Computed values

Compound	Symmetry	Case	Functional	Result
orthorhombic indium monosulfide	-	-	HSE06+D3	magnetic moment 0.0 μ_B/atom
B4MgNb	Pmma, orthorhombic	(011) surface plane	r²SCAN	surface energy σ 2.6 J m-2
MnFeSi2	P21	-	r²SCAN	ΔHf -0.3 eV per atom
Hf4MoN2	I4/mmm, tetragonal	spin-orbit: if heavy	Eliashberg theory (on r2SCAN's linear response, with PBEsol's spin-orbit correction)	Tc from the isotropic Eliashberg equations using r2SCAN with any SOC correction applied 10.4 K; superconducting transition temperature from anisotropic Eliashberg theory in r2SCAN, including any correction for spin-orbit coupling 12.1 K; r2SCAN electron-phonon coupling constant λ including any spin-orbit correction 2.54; Allen-Dynes logarithmic average frequency ωln (r2SCAN, any SOC correction included) 3.4 meV; γ (r2SCAN, with SOC correction if any) 34.61 mJ/(mol K²); London magnetic penetration depth of the defect-free crystal (r2SCAN plus any SOC correction) 85 nm
La3Ga2AlCr2O12	I-42d	-	r²SCAN	magnetic moment 0.0 μ_B/atom
MgSe4Ta2	Pnnm, orthorhombic	-	r²SCAN	crystal density 8.13 g/cc; signed distance to the hull of all other phases (positive above) 29 meV atom⁻¹; cohesive energy of the solid 5.00 eV per atom
Zn4Zr5	I4/mmm, tetragonal	(101) surface plane	r²SCAN	E_vac − EF 3.9 eV
bismuth sulfide	C2/m, monoclinic	-	r2SCAN+D4	magnetic moment 0.0 μ_B/atom
CuLi2S4Ta	P-42m, tetragonal	temperature: 300	Boltzmann equation in PET-MAD, on a structure that the potential relaxed and DFT didn't	fractional contribution of the wave-like channel to κph at T = 300 K from the BTE using a machine-learning potential (MLP) 2.22 %; 4ph share of the total scattering rate of heat-carrying phonons at 300 K (phonon BTE with an ML potential) 18.4 %; phonon mean free path at which the normalized cumulative κL reaches 0.5 (BTE with an MLFF, T = 300 K) 50.9 nm; κph(300 K) along a from Boltzmann transport with a machine-learned force field 2.37 W/(m·K); MLIP-based phonon thermal conductivity in the b direction at 300 K from Boltzmann transport theory 2.37 W/(m·K); lattice thermal conductivity along the c axis at 300 K (BTE, MLIP) 8.56 W/(m·K)
Ba2O6TiZr	Fm-3m, cubic	-	B3LYP	computed minimum direct band gap 4.14 eV; crystal density 6.05 g/cc; signed distance to the hull of all other phases (positive above) 13 meV atom⁻¹
NbWSi4	P4/mmm	-	r2SCAN, with independent particles	k (film, λ = 365 nm) 2.39; refractive index n of the film at 365 nm 4.01
AlNZr2 MAX phase	-	-	r²SCAN	cell volume per atom 16 Å³ per atom
CdRb2Se4Zn2	Ibam, orthorhombic	-	r²SCAN	rigidity modulus 11 GPa; elastic modulus 30 GPa
CsGaSb2Zn	I-4m2, tetragonal	-	HSE06	ΔHf -0.3 eV per atom
AgLiSe	P63/mmc, hexagonal	-	r2SCAN+D4	computed energy band gap 0.4 eV
Fe8Te10Tl5	I4/m, tetragonal	double counting: fixed, bands: r2scan, kelvin: 600	r2SCAN+DMFT at 600 K with a fixed double counting	change in resistivity ρ on lowering the assumed scattering rate from Γ to Γ/10 0.00 %; thermoelectric power factor S²σ of the paramagnetic phase at 600 K from DMFT 2.9 μW/(cm K²); paramagnetic-state electron thermal conductivity at 600 K from dynamical mean-field theory 2.6 W/(m·K)